Computed values

When the Hᵢ–W_Hf complex in monoclinic hafnium oxide (P2₁/c) (charge +1, spin 1, about C1 symmetry, nucleus: O with 1 W at 2.01 Å and 2 Hf at 2.07 to 2.16 Å, 2.01 Å from the atom with the most spin) is calculated with HSE06, the principal component of A(¹⁷O) with the smallest absolute value is 0.46 MHz, the ¹⁷O A-tensor eigenvalue of intermediate magnitude is 4.18 MHz, the ¹⁷O principal hyperfine coupling constant (largest in magnitude) is -6.25 MHz and the core-polarization contribution to the ¹⁷O isotropic hyperfine coupling constant is 2.06 MHz.